First-principles data

Q: What does r2SCAN+rVV10 give for RbY<sub>2</sub>CuS<sub>4</sub> (Cmcm, No. 63)?
A: The formation energy per atom is -1.94 eV atom⁻¹.

Task: estimate the r2SCAN result for Cs3LiPb4 (Cmcm).
Answer: formation energy per atom -0.38 eV atom⁻¹

Q: What does PBE give for LaUIr<sub>2</sub>Si<sub>6</sub> (P4mm, No. 99)?
A: The formation energy per atom is -0.70 eV atom⁻¹.

Q: What does r2SCAN+U+rVV10 give for CsCr<sub>2</sub>F<sub>6</sub> (Imma, No. 74)?
A: The formation energy per atom is -3.00 eV atom⁻¹.

Q: What does PBE give for Nb<sub>2</sub>ZnBi<sub>2</sub> (Immm, No. 71)?
A: The formation energy per atom is 0.22 eV atom⁻¹.

Task: estimate the r2SCAN+rVV10 result for TlBa<sub>2</sub>SbTe<sub>4</sub> (C2/m, No. 12).
Answer: formation energy per atom -1.08 eV atom⁻¹

Task: estimate the r2SCAN result for LaCoGe (P4/nmm, No. 129).
Answer: formation energy per atom -0.59 eV atom⁻¹

Q: What does r2SCAN+U give for iron oxyfluoride (FeOF) (Cmmm, No. 65)?
A: The formation energy per atom is -2.05 eV atom⁻¹.